{"formula": "intermetallic KAu3Cd2", "sg": "Cmcm", "xc": "r2SCAN meta-GGA", "ΔH_f [eV atom⁻¹]": -0.3}
{"formula": "CsRb2LuTe3 (cesium rubidium lutetium telluride)", "sg": "C2/m", "case": "(110) surface", "xc": "r2SCAN meta-GGA", "E_surf [J m-2]": 0.2}